compound	case	functional	remark	result
Ru(0001) slab with H adatoms in threefold fcc sites at full monolayer coverage	surface Ru atom (bonded to H and 12 Ru; 2.1 Å below the adsorbate-free surface's top heavy atom; one of 3 alike) beside adsorbed atomic Cl, θ = 0.99 nm⁻²	r²SCAN+rVV10	-	bonded Ru–H distance 1.97 angstrom; shortest Ru–Ru bond 2.59 angstrom; d_max(Ru–Ru) 2.75 angstrom
bare (110) face of RuAl	surface Ru atom (bonded to H, 6 Al and 4 Ru, and to C and Zn of the adsorbate; 0.2 Å above the adsorbate-free surface's top heavy atom; one of 2 alike) beside intact adsorbed ZnEt2, θ = 1.00 nm⁻²	r²SCAN+rVV10	at best metastable, as a reacted form is lower	bonded Ru–H distance 2.01 angstrom; smallest bond length d(Ru–Al) 2.59 angstrom; Ru-Al bond length (max) 2.70 angstrom; shortest Ru–Ru bond 3.03 angstrom; d_max(Ru–Ru) 3.15 angstrom; Ru(surface)-C(adsorbate) bond distance 2.46 angstrom
dried amorphous SiO₂ substrate with exposed, strained silicon sites and 1.4 × 10¹⁴ free OH groups per cm²	Ru atom (bonded to H and 10 C) of intact adsorbed (2,4-dimethylpentadienyl)(ethylcyclopentadienyl)ruthenium, θ = 0.69 nm⁻²	r²SCAN+rVV10	one small patch, and a learned potential made the glass; the surface is metastable, as it has a lower form	bonded Ru–H distance 1.91 angstrom; smallest bond length d(Ru–C) 2.15 angstrom; Ru-C bond length (max) 2.32 angstrom; height relative to the topmost heavy atom of the surface before adsorption 2.4 angstrom
Si0.5Ge0.5(100)-(2×1), with one H on each dimer atom	Ru atom (in C12H15Ru; bonded to H and 7 C, and to Si of the surface) of reacted (benzene)(1,3-cyclohexadiene)ruthenium (turned into C12H15Ru (with H from the slab, on Si)), coverage 0.82 per nm²	r²SCAN+rVV10	one random arrangement of the alloy; other products may be lower	bonded Ru–H distance 1.64 angstrom; smallest bond length d(Ru–C) 2.12 angstrom; Ru-C bond length (max) 2.57 angstrom; Ru–Si bond length to the surface 2.33 angstrom; height relative to the topmost heavy atom of the surface before adsorption 2.3 angstrom